Calculated properties

[r2SCAN] ZnPbSi [#216]: energy of mixing from Zn2Si and Pb2Si in the Fm-3m structure = 184.9 meV/atom